Simulation summary

We ran MACE-MPA-0 (machine-learned potential) on a neutral missing Ge atom (VGe) (site 6 of 7) in monoclinic Ge7Si5 (No. 6) (supercell size: 24 atoms, chemical potential limit: Si-rich) and found that its formation energy E_f is 2.67 eV.
When a neutral missing O atom (VO) in xenotime-type ScAsO4 (36-atom supercell, elemental reference states) is calculated with DFT-r2SCAN, the formation energy E_f is 2.57 eV.
When a neutral Sn vacancy (4-fold site) in Sr2Ir4ZnSn3 (P-4m2) (30-atom cell, from the pure elements) is calculated with DFT-HSE06 (remark: doubtful: it includes the strain energy of another functional's geometry), the formation energy E_f is 3.19 eV.
When a neutral Pt interstitial in Ba2Pt3 (C2/c) (30-atom cell, Ba-rich) is calculated with rev-vdW-DF2, the formation energy E_f is 2.90 eV.
When a neutral Nb vacancy (site 1 of 2) in α-NbO2 (I41/a) (48-atom cell, Nb-rich) is calculated with vdW-DF-cx (remark: doubtful: it includes the strain energy of another functional's geometry), the formation energy E_f is 3.17 eV.
When a neutral missing Pd atom (VPd) (next to 2 Au, 8 Pd and 2 Zn) in tetragonal Pd6AuZn (No. 123) (32-atom supercell, elemental reference states) is calculated with DFT-PBEsol, the formation energy E_f is 1.31 eV.
When a neutral Ga-on-Au antisite (GaAu) (9-fold site) in orthorhombic Au8Ag3Ga2 (No. 65) (26-atom supercell, elemental reference states) is calculated with DFT-PBEsol, the formation energy E_f is 0.03 eV.
We ran DFT-r2SCAN on a neutral Si-on-Al antisite in Al2Si2O7 (P21/c) (44-atom cell, from the pure elements) and found that its formation energy E_f is 4.71 eV.
We ran BEEF-vdW on a neutral Rh-on-Zn antisite (RhZn) (next to 4 Cu, 2 Rh and 6 Zn) in monoclinic RhCu2Zn5 (No. 12) (32-atom supercell, elemental reference states) (remark: doubtful: it includes the strain energy of another functional's geometry) and found that its formation energy E_f is -0.03 eV.
We ran TM on a neutral missing Si atom (VSi) (next to 3 Au) in hexagonal Y2AuCuSi2 (No. 187) (24-atom supercell, elemental reference states) (remark: doubtful: it includes the strain energy of another functional's geometry) and found that its formation energy E_f is 2.25 eV.
We ran optPBE-vdW on neutral interstitial Ag (Ag_{i}) in monoclinic Ca5Ag (No. 12) (supercell size: 36 atoms, chemical potential limit: Ag-rich) (remark: doubtful: it includes the strain energy of another functional's geometry) and found that its formation energy E_f is -0.56 eV.
We ran DFT-r2SCAN on a neutral Ti vacancy in Ti2Ru3Ga (P4/mmm) (24-atom cell, from the pure elements) and found that its formation energy E_f is 5.32 eV.
We ran DFT-PBEsol on a neutral missing Pd atom (VPd) in tetragonal Mg2Pd (No. 141) (supercell size: 48 atoms, chemical potential limit: Mg-rich) and found that its formation energy E_f is 0.31 eV.
We ran PET-MAD-S 1.6 (machine-learned potential) on a neutral missing N atom (Va_{N}) (site 1 of 2) in rhombohedral ZrNb4VN6 (No. 146) (48-atom supercell, elemental reference states) and found that its formation energy E_f is 2.23 eV.
We ran HSE06+D3(BJ) on a neutral missing Te atom (VTe) (site 3 of 4) in trigonal Hf3SSeTe4 (No. 156) (36-atom supercell, elemental reference states) (remark: doubtful: it includes the strain energy of another functional's geometry) and found that its formation energy E_f is 4.02 eV.
We ran DFT-HSE06 on a neutral missing As atom (VAs) in cubic Ga4AsBi3 (No. 215) (32-atom supercell, elemental reference states) (remark: doubtful: it includes the strain energy of another functional's geometry) and found that its formation energy E_f is 3.54 eV.
We ran DFT-PBEsol on neutral interstitial S (S_{i}) in monoclinic Rb2Zn2OS2 (No. 12) (28-atom supercell, elemental reference states) and found that its formation energy E_f is 1.38 eV.
When a neutral missing B atom (VB) (site 1 of 3) in monoclinic Ga2Al2B3P7 (No. 8) (42-atom supercell, elemental reference states) is calculated with DFT-PBEsol (remark: doubtful), the formation energy E_f is 2.47 eV.
When a neutral Ga-on-Sn antisite in Fe3GaSn2 (P6/mmm) (36-atom cell, from the pure elements) is calculated with vdW-DF2 (remark: doubtful: it includes the strain energy of another functional's geometry), the formation energy E_f is -0.75 eV.
When neutral interstitial Co (Co_{i}) in tetragonal CoAl2 (No. 123) (supercell size: 24 atoms, chemical potential limit: Al-rich) is calculated with MACE-MPA-0 (machine-learned potential), the formation energy E_f is 0.48 eV.
When a neutral Ge-on-Sn antisite (GeSn) (next to 2 Ge and 2 Si) in orthorhombic SnGe2Si4 (No. 44) (28-atom supercell, elemental reference states) is calculated with PET-OMAD-S (machine-learned potential), the formation energy E_f is -0.28 eV.
When a neutral missing Ru atom (VRu) in tetragonal ordered RuGe0.5Sn0.5 (No. 123) (32-atom supercell, elemental reference states) is calculated with r²SCAN+SOC, the formation energy E_f is 0.79 eV.
When a neutral O interstitial (O_{i}) in rhombohedral ordered W0.5Mo0.5 (No. 146) (supercell size: 32 atoms, chemical potential limit: W-rich) is calculated with DFT-HSE06 (remark: doubtful: it includes the strain energy of another functional's geometry), the formation energy E_f is 0.29 eV.
When a neutral missing Li atom (VLi) (next to 3 Li and 3 N) in trigonal Li6NCl3 (No. 164) (40-atom supercell, elemental reference states) is calculated with WC, the formation energy E_f is 1.35 eV.
When a neutral missing Co atom (VCo) in cubic Mn3Co8Si5 (No. 221) (32-atom supercell, elemental reference states) is calculated with PET-OMat-S (machine-learned potential), the formation energy E_f is 1.10 eV.
When a neutral P interstitial in K3NaP2O6F2 (P-3m1) (42-atom cell, from the pure elements) is calculated with DFT (LDA) (remark: doubtful: it includes the strain energy of another functional's geometry), the formation energy E_f is 3.62 eV.
When a neutral missing Se atom (VSe) (site 2 of 3) in monoclinic Pb4Sn3S4Se3 (No. 8) (42-atom supercell, elemental reference states) is calculated with PET-OMAD-S (machine-learned potential), the formation energy E_f is 1.80 eV.
We ran PET-OMAD-S (machine-learned potential) on a neutral Sb-on-P antisite (SbP) in monoclinic In6P2As3Sb (No. 10) (24-atom supercell, elemental reference states) and found that its formation energy E_f is -0.01 eV.
We ran DFT-r2SCAN on a neutral Pt-on-Zn antisite in ScPt2Zn (I4/mmm) (32-atom cell, from the pure elements) and found that its formation energy E_f is -0.18 eV.
When a neutral missing O atom (VO) (5-fold site) in monoclinic C2BiO3 (No. 12) (36-atom supercell, elemental reference states) is calculated with OFR2 (remark: doubtful: it includes the strain energy of another functional's geometry), the formation energy E_f is 3.59 eV.
When a neutral Y-on-Sc antisite (site 2 of 2) in YScN2 (P2/m) (24-atom cell, from the pure elements) is calculated with r²SCAN+D3(BJ)-ATM+SOC (remark: doubtful: it includes the strain energy of another functional's geometry), the formation energy E_f is 0.58 eV.
We ran DFT-HSE06 on a neutral As-on-Sn antisite (AsSn) (site 3 of 3) in tetragonal Ba2Au3Sn4As (No. 115) (30-atom supercell, elemental reference states) (remark: doubtful: it includes the strain energy of another functional's geometry) and found that its formation energy E_f is 0.24 eV.